Simulation summary

HfS2(0001) [P-3m1] on a Bi2Ti4O11(20-1) [C2/c] substrate by r²SCAN+rVV10 => work of interfacial separation 0.483 J/m², shortest distance across the interface 2.09 Å, interface dipole (ID) 1.11 eV
TbTe(100) [Fm-3m] on a V(100) [Im-3m] substrate by r²SCAN+rVV10 => work of interfacial separation 2.23 J/m², shortest distance across the interface 2.80 Å, work function difference (TbTe minus V) -0.290 eV
Fe(110) [Im-3m] on a MgAl2O4(110) [Fd-3m] substrate by r²SCAN+rVV10 => shortest distance across the interface 1.99 Å, interface dipole (ID) 1.28 eV
MgSiN2(010) [Pna21] on top of GaF3(01-12) [R-3c] by r²SCAN+rVV10 with HSE06 band edges => valence band lineup (MgSiN2 measured from GaF3) 4.33 eV, conduction band lineup (MgSiN2 measured from GaF3) 2.15 eV
Nb2B3(010) [Cmcm] on a MoO2(100) [P42/mnm] substrate by r²SCAN+rVV10 => work of interfacial separation 3.14 J/m², shortest distance across the interface 2.04 Å, work function difference (Nb2B3 minus MoO2) -2.19 eV
Rb2O(111) [Fm-3m] on top of MgF2(101) [P42/mnm] by r²SCAN+rVV10 with HSE06 band edges => valence band lineup (Rb2O measured from MgF2) 7.96 eV, conduction band lineup (Rb2O measured from MgF2) 1.08 eV
Cu2MgSiSe4(110) [Pmn21] on top of ZnO(10-10) [P63mc] by r²SCAN+rVV10 with HSE06 band edges => valence band lineup (Cu2MgSiSe4 measured from ZnO) 1.46 eV, conduction band lineup (Cu2MgSiSe4 measured from ZnO) 1.06 eV
ScAl3(110) [Pm-3m] on an YCuO2(11-20) [P63/mmc] substrate by r²SCAN+rVV10 => shortest distance across the interface 1.99 Å, interface dipole (ID) 1.62 eV
ZnF2(110) [P42/mnm] on a RbErS2(0001) [R-3m] substrate, lattice match 3 by r²SCAN+rVV10 => work of interfacial separation 0.337 J/m², shortest distance across the interface 2.74 Å, interface dipole (ID) 2.88 eV
InAlN (In fraction 0.3125)/InAlN (In fraction 0.125) on a (10−10) GaN substrate by HSE06 + SOC (remark: this method failed a lab check: barrier for holes) => valence band lineup (In0.3125Al0.6875N measured from In0.125Al0.875N) 0.415 eV
In(001) [I4/mmm] on a HfO2(010) [Pbca] substrate by r²SCAN+rVV10 => shortest distance across the interface 2.25 Å, interface dipole (ID) -0.164 eV
Au(111) [Fm-3m] on a Bi2Te2Se(0001) [R-3m] substrate by r²SCAN+rVV10 (remark: this method failed a lab check: work of separation) => work of interfacial separation 0.697 J/m²